First-principles data

crystal  symmetry  system  method  remark  work function [eV]
intermetallic YNi2CuGa4  R-3m, rhombohedral  (10-10)-oriented surface, slab thickness = 3.5 Å  hybrid DFT (HSE06)  doubtful: the cells may differ in a second way, such as a distortion that only some of them made, so their differences needn't come from the stated change  4.15
intermetallic Sc3Ni2Ga  P4/mmm, tetragonal  (1 1 0)-oriented surface, slab thickness = 6.7 Å  BEEF-vdW  -  3.80
ZrSnSe4  C2/m  sheet, 1 layer  DFT (LDA)  -  6.07
intermetallic Au8Al  I4/mmm, tetragonal  (1 0 1)-oriented surface, slab thickness = 7.2 Å  DFT (LDA)  -  5.30
RhCoPt2  R-3m  (10-10) surface, 7.8 Å film  DFT (LDA)  -  5.29
intermetallic VIrAl2  Fm-3m, cubic  (1 1 0)-oriented surface, slab thickness = 4.3 Å  DFT (LDA)  doubtful  4.64
Zr2Ag4Zn3  Fmmm  (001) surface, 20.1 Å film  DFT (r2SCAN)  -  4.57
titanium selenide TiSe2  R-3m, rhombohedral  two-dimensional (2D) nanosheet, 1-layer-thick film  r2SCAN+D3(BJ)  doubtful  5.41
titanium tungsten boride TiWB2  Pmc2_1, orthorhombic  (0 1 0)-oriented surface, slab thickness = 13.4 Å  r2SCAN+SOC  -  4.54
CoCrAs2  Pmn21  (100) surface, 10.4 Å film  DFT (PBEsol)  -  4.65
intermetallic HfTi2Ga2  P4/mbm, tetragonal  (1 0 0)-oriented surface, slab thickness = 10.8 Å  HISS  -  4.09
zirconium copper germanide ZrCuGe  Pnma, orthorhombic  (0 0 1)-oriented surface, slab thickness = 7.3 Å  HISS  -  3.33
intermetallic Sc4Pt2CuZn  -  film, in (11-20) orientation,, thickness ≈ 9 Å, indexed as {110} in the underlying cubic cell, Ni substituted for the outermost Cu  DFT (PBEsol)  -  3.60
intermetallic Sc3PdNi2  P4/mmm, tetragonal  (1 0 1)-oriented surface, slab thickness = 12.0 Å  DFT (PBEsol)  -  3.58
scandium palladium phosphide ScPdP  P-62m, hexagonal  (10-10)-oriented surface, slab thickness = 17.0 Å  DFT (r2SCAN)  -  2.90
zirconium nickel silicide ZrNi2Si2  I4/mmm, tetragonal  (1 0 0)-oriented surface, slab thickness = 7.5 Å  DFT (PBEsol)  -  4.64